{"formula": "a free-standing (11-20) film of 6 cation layers cut from α (corundum, R-3c) Al2O3", "case": "indexed on a 4.8 × 4.8 × 13.0 Å cell, with 1 × (O replaced by 2 F) on each face per 36 Å² cell", "xc": "PBEsol on r2SCAN+rVV10 geometries", "remark": "not checked against measurements", "E_surf (mean of both faces, relative to the crystal and free HF and H2O at 0 K) [J m-2]": 0.8, "energy relative to the bulk α (corundum, R-3c) phase and free HF and H2O at 0 K [meV per cation]": 150.1, "oxygen-to-fluorine substitution energy of the bare film per O replaced by 2 F (reactant HF, byproduct H₂O, negative if favorable) [eV]": -2.981, "absolute electrostatic potential energy difference between the vacuum regions on either side of the slab [eV]": 0.00}
{"formula": "reaction Co(CH2CHCH2)(CO)3(g) + SiH3CH3(g) → CoSi(s) + C2H4(g) + C2H2(g) + 3 CO(g) + 5/2 H2(g)", "xc": "r2SCAN+rVV10//rev-vdW-DF2", "remark": "this method missed its lab check, putting depositions too far uphill", "ZPE-uncorrected reaction energy (electronic energies only) [eV]": 4.85, "reaction Gibbs energy at 200 °C with all gaseous species at partial pressures of 1 bar [eV]": 0.87, "reaction Gibbs energy at 300 °C with all gaseous species at partial pressures of 1 bar [eV]": 0.15, "reaction Gibbs energy at 400 °C with all gaseous species at partial pressures of 1 bar [eV]": -0.58}
{"formula": "a-HfO₂ slab with 6.7 surface OH per nm²", "case": "reaction O-H* + Hf(NMe2)4 → O-Hf(NMe2)3* + HNMe2 (Hf(NMe2)4 = tetrakis(dimethylamido)hafnium) at a full inhibitor layer of CF3COOH (bound by CF3COOH + OH* → C2O2F3* + H2O; 4.2 per nm²), less one molecule per cell,, surface cell area 1.19 nm², p = 10 Pa", "xc": "transition-state theory on r2SCAN+rVV10", "remark": "not checked against measurements; from a constrained structure, not a true saddle; one patch of a glass that a learned potential made; with estimated vibrations", "log₁₀ of the net reaction rate per surface site (s⁻¹) at 150 °C, side reactions ignored": -0.1, "log₁₀ of the net reaction rate per surface site (s⁻¹) at 250 °C, side reactions ignored": -1.1, "log₁₀ of the net reaction rate per surface site (s⁻¹) at 350 °C, side reactions ignored": -1.8}
{"formula": "amorphous SiO₂ slab terminated with OH at an areal density of 4.1 nm⁻²", "case": "etch step (*O)3SiF + H2O(g) + H2O(g) → (*O)2SiF(OH) + *OH + H2O(g) (H2O breaking the Si-O back bond, with a second H2O as the proton's relay), at the Si atom initially bonded to one F (1.58 Å) and three O (1.60, 1.61, 1.63 Å), 1.61 Å bond cleaved, 1.45 nm² surface cell", "xc": "HSE06-D3(BJ)//r2SCAN+rVV10", "remark": "not checked against measurements; one patch of a glass that a learned potential made; one site of one small amorphous model; other bonds change too; the reference surface relaxed to a lower form; the surface is metastable, as it has a lower form", "relative energy of the separated products (separated reactants = 0) [eV]": -1.34, "reaction energy before product desorption (relative to isolated reactants) [eV]": -1.86, "desorption energy E_des of the volatile product [eV]": 0.52}
{"formula": "HfCp(NMe2)3 adsorbed on bare C54-TiSi2(001)", "case": "molecular adsorption, coverage 0.64 nm⁻²", "xc": "r2SCAN+rVV10", "remark": "partly dissociated, with a bond stretched by over 18%; the thin slab distorts; the surface is metastable, as it has a lower form", "substrate deformation energy E_def,sub [eV]": 0.74, "adsorbate distortion energy [eV]": 4.20, "interaction term of the adsorption energy, with adsorbate and surface in their deformed geometries [eV]": -6.74, "nonlocal dispersion contribution to the adsorption energy [eV]": -1.10}
{"formula": "pyridine adsorbed on hydroxylated wurtzite ZnO(0001), with 5.6 bridging OH per nm²", "case": "molecular adsorption, coverage 0.92 nm⁻²", "xc": "r2SCAN+rVV10", "remark": "the slab has an unscreened polarization field; a bond of the surface opens", "substrate deformation energy E_def,sub [eV]": 0.58, "adsorbate distortion energy [eV]": 0.02, "interaction term of the adsorption energy, with adsorbate and surface in their deformed geometries [eV]": -1.47, "nonlocal dispersion contribution to the adsorption energy [eV]": -0.36}
{"formula": "Si(001)-(2×1):H surface, apart from the reacting sites", "case": "reaction C2H4(g) → C2H4* (addition to dangling bonds; one C atom bonds to each site) at the two atoms of one dimer (bare Ge and bare Ge), 2.36 nm² supercell", "xc": "transition-state theory on r2SCAN+rVV10", "remark": "this method missed its lab check on barriers", "log10 k (s⁻¹) for barrier crossing from the adsorbed state, 800 °C": 10.9, "log10 k (s⁻¹) for barrier crossing from the adsorbed state, 1000 °C": 11.1}
{"formula": "bare Ir(111)", "case": "C atom (bonded to O and 2 C, and to Ir of the surface; C-O 1.41 Å, C-C 1.44 to 1.50 Å, C-surface Ir 2.17 Å) of intact adsorbed acetylacetone (enol), coverage 0.98 per nm²", "xc": "RPBE ΔSCF on r2SCAN+rVV10 geometries", "remark": "its lab check passed, but had no case like this", "BE(C 1s) relative to the Fermi edge with single-line experimental calibration [eV]": 285.76}
{"formula": "MoSi2", "sg": "I4/mmm", "case": "C11b structure, in shear on (011) along [100], other stresses relaxed", "xc": "r²SCAN", "ΔV/V0 at shear strain γ = 1.4% [%]": 0.0, "ΔV/V0 at shear strain γ = 3.5% [%]": 0.1, "ΔV/V0 at shear strain γ = 7% [%]": 0.5, "ΔV/V0 at shear strain γ = 10.5% [%]": 1.1, "ΔV/V0 at shear strain γ = 14% [%]": 2.0}
{"formula": "amorphous InGaZnO4 of low density (4.75 g/cm³)", "case": "O atom (neighbours Ga at 1.83 Å (which has 4 O), Zn at 1.96 Å (4 O), In at 2.11 Å (3 O); 1.76 Å from the defect) at an O vacancy (charge +1; the missing O was bonded to 1 In, 1 Ga and 2 Zn; nearest metals Zn at 2.1 Å, Ga at 2.2 Å, In at 2.4 Å, Zn at 2.9 Å and Zn at 2.9 Å)", "xc": "r²SCAN", "remark": "not checked against measurements; a learned potential made the glass; this form is never the stable one in HSE06", "¹⁷O a_iso [MHz]": -70.3, "¹⁷O hyperfine principal value (smallest in magnitude) [MHz]": -59.0, "¹⁷O HFC tensor principal value of intermediate magnitude [MHz]": -59.6, "¹⁷O hyperfine principal value (largest in magnitude) [MHz]": -92.2}
{"formula": "amorphous In-Ga-Zn oxide (In:Ga:Zn = 3:1:2)", "case": "Ga atom (neighbours O at 1.81, 1.84, 1.86 and 1.87 Å; nearest metal Zn at 3.00 Å; 3.27 Å from the defect) at interstitial H (charge +1; as a hydroxyl; nearest metals In at 2.5 Å, Zn at 2.5 Å, Zn at 2.5 Å, Ga at 2.7 Å and Ga at 3.0 Å)", "xc": "r²SCAN", "remark": "such values missed their lab check; a learned potential made the glass", "gallium-71 quadrupolar coupling C_Q [MHz]": -14.7, "EFG tensor asymmetry": 0.86}
{"formula": "beta-Si3N4", "sg": "P63/m", "case": "La on Si's site, charge -1, La relaxed off the site, like an interstitial beside a vacancy", "xc": "GGA-PBEsol", "remark": "its small supercell probably lowers the symmetry", "shortest La–N distance among the neighbors of La and of its initial site [angstrom]": 2.29, "radial force constant for the shortest La–N contact (counting N atoms neighbouring La or its unrelaxed site) [eV/Å²]": 7.2, "length of each of the 2nd through 3rd shortest La–N contacts, counting neighbors of La and of its unrelaxed position [angstrom]": 2.38, "longitudinal force constant between La and each of the 2nd to 3rd nearest N atoms neighboring it or its starting site [eV/Å²]": 4.4, "4th shortest La···N contact distance among N atoms adjacent to La or to its initial position [angstrom]": 2.51, "La–N bond-stretching force constant (4th closest N atom among the neighbours of La and of its original site) [eV/Å²]": 3.0}
{"formula": "Al(CH₃)₂Cl_ads on molybdenum (321)", "xc": "RPBE//rev-vdW-DF2", "remark": "the same calculation in rev-vdW-DF2 missed its lab check on binding energies; some starts fell apart, so it may be short-lived", "adsorption free energy in the harmonic approximation at 200 °C and 10 Pa [eV]": 0.02, "adsorption free energy in the harmonic approximation at 300 °C and 10 Pa [eV]": 0.32, "adsorption free energy in the harmonic approximation at 400 °C and 10 Pa [eV]": 0.61}
{"formula": "Ag(PH₃)⁺ + Cl + 2e⁻ channel in electron ionization of gaseous AgCl(PH₃)", "xc": "CCSD(T)//ωB97X-D3(BJ)", "remark": "not checked against measurements", "thermochemical threshold at 0 K [eV]": 10.16}
{"formula": "elementary step CHCCHCCHCHO* + * → CHCCHCCHCO* + H* on Ru(0001)", "xc": "RPBE//rev-vdW-DF2", "reaction barrier measured from the adsorbed reactant [eV]": 0.09, "saddle-point energy with respect to the gaseous reactant [eV]": -4.12}
{"formula": "AlSb", "case": "Ta substitutional on Al", "xc": "r2SCAN+rVV10 with HSE06 band edges", "remark": "a charge may not be stable; a further charge may be stable", "highest stable charge state [e]": 2, "lowest thermodynamically stable charge state [e]": -2}
{"formula": "Cu interstitial impurity inside a free-standing trigonal-prismatic (2H) MoTe₂ monolayer", "xc": "HSE06", "remark": "not checked against measurements", "binding energy of the free neutral atom to the sheet (positive if bound) [eV]": 1.02}
{"formula": "polar orthorhombic (Pca21) Hf0.5Zr0.5O2", "case": "(111) film at -2% biaxial strain, one quasi-random Hf16Zr16O64 cell", "xc": "LDA", "remark": "not checked against measurements", "mean static relative permittivity at constant strain": 21.7, "out-of-plane static dielectric constant at fixed strain": 22.9, "⟨ε∞⟩": 5.34, "κ along the long axis a (static, fixed strain)": 19.1, "ε22^S (static)": 23.5, "static relative permittivity εr along the polar c-axis at constant strain": 22.5}
{"formula": "Si(100)-(2×1), with one Cl on each dimer atom", "case": "one impact of a neutral 50 eV Ar atom, incident at 75° from the normal, on a line that passes 0.97 Å from Cl 1.9 Å above the top and 0.70 Å from Cl 1.9 Å above the top, slab at 0 K, depths below the host's highest atom, negative above it", "xc": "r2SCAN molecular dynamics", "remark": "one trajectory, not a mean", "shortest projectile–atom distance in the 118.4 fs snapshot [angstrom]": 4.08}
{"formula": "Si₂V", "sg": "P6₂22", "case": "H bound to the V vacancy, H adjacent to 1 V and 2 Si", "xc": "r²SCAN", "remark": "not checked against measurements", "binding energy Eb between the vacancy and the H interstitial (zero-point vibrations omitted, positive if binding is favourable) [eV]": 0.46, "Eb of interstitial H to the vacancy (with ZPE, Eb > 0 for attraction) [eV]": 0.49}
{"formula": "an adlayer of EtCp on Ni(111)", "case": "0.85 nm² cell", "xc": "optB88-vdW//rev-vdW-DF2", "remark": "not checked against measurements", "adlayer formation energy per adsorbate at 1.2/nm², with gaseous CH₄ and H₂ as reference states [eV]": 5.27, "adlayer formation energy per adsorbate at 2.4/nm², with gaseous CH₄ and H₂ as reference states [eV]": 5.46, "adlayer formation energy per adsorbate at 3.5/nm², with gaseous CH₄ and H₂ as reference states [eV]": 6.00}
{"formula": "amorphous indium gallium oxide with an atomic In:Ga ratio of 3:1", "case": "metal with a share of the trapped electrons at interstitial H (charge -1; with two electrons trapped on metals)", "xc": "HSE06 ΔSCF on r2SCAN geometries", "remark": "not checked against measurements; a learned potential made the glass; without the cell's charged background, about 0.2 eV higher per unit of positive charge; some sites may ionize in a larger cell; some sites include a lasting rearrangement of the glass; most sites are probably less stable than at charge +1", "average Ga 2p binding energy shift for 4 sites occupied by Ga, with respect to the Ga average in the defect-free film [eV]": -0.31, "Ga 2p BE shift vs. the defect-free film's Ga mean (lowest of 4 Ga sites) [eV]": -0.73, "highest Ga 2p core-level shift among 4 Ga sites, relative to the mean Ga 2p binding energy of the defect-free film [eV]": -0.16}
{"formula": "amorphous phase of La₂O₃", "case": "reaction La-O + HF → La-F + H-O of one molecule with one La-O bond, at one 2.39 Å bond selected for low transition-state and product energies, attacked La coordinated by 6 O, leaving O by 3 La, La–O–La angles of 105° and 106° to the breaking bond", "xc": "r2SCAN+rVV10", "remark": "a learned potential made the glass; other bonds change too; the molecule falls apart with no barrier; the attacked bond doesn't fully break", "change in zero-point energy on reaction (from the free molecule and the empty glass) [eV]": 0.10}
{"formula": "zinc blende AlP", "sg": "F4̄3m", "case": "Ge substitutional on Al, 1E20 defects/cc, defect charge +1, free-carrier scattering off", "xc": "PBEsol (partly with r2SCAN force constants) + T-matrix and Boltzmann transport", "remark": "the same calculation in r2SCAN missed its lab check on dopants that give free carriers; the defect's scattering is probably a little low", "lattice thermal conductivity reduction at 300 K [%]": 34, "defect-induced thermal resistivity at 300 K [m K/kW]": 6.3}